First-principles data

Q: What does transition-state theory on rev-vdW-DF2//r2SCAN+rVV10 give for the reaction N-H* + Ru(tmm)(CO)3 → N-Ru(CO)3(tmm·H)* (Ru(tmm)(CO)3 = tricarbonyl(trimethylenemethane)ruthenium) at a full inhibitor layer of benzotriazole (bound by benzotriazole + NH2* → C6H4N3* + NH3; 3.4 per nm²) on amorphous Si3N4 with 4.3 NH2 and 4.3 NH per nm² (1.16 nm² cell, gas at 10 Pa) (remark: not checked against measurements; a higher saddle may lie on the way; from a constrained structure, not a true saddle; its edge-sharing tetrahedra may be unusually reactive; one patch of a glass that a learned potential made; the product can fall back, so it assumes a further step that takes 1 s; the slab has a lower form; the true top may be higher; with estimated vibrations)?
A: The log10 of the net rate per site in s⁻¹, ignoring competing reactions (150 °C) is -36.8, the log10 of the net rate per site in s⁻¹, ignoring competing reactions (250 °C) is -32.4 and the log10 of the net rate per site in s⁻¹, ignoring competing reactions (350 °C) is -29.3.

Q: What does HSE06 on r2SCAN geometries give for an In atom (bonded to 5 O; 3.83 Å from the defect) at an O vacancy (charge +2; the missing O was bonded to 3 In; nearest metals In at 2.3 Å, In at 2.6 Å, In at 2.7 Å, Ga at 2.8 Å and Ga at 3.1 Å) in InGaZnO$_4$ (amorphous, quench rate = 3 K/ps) (remark: such values missed their lab check, which had only other elements; a learned potential made the glass)?
A: The quadrupole coupling C_Q of ¹¹⁵In is 333 MHz.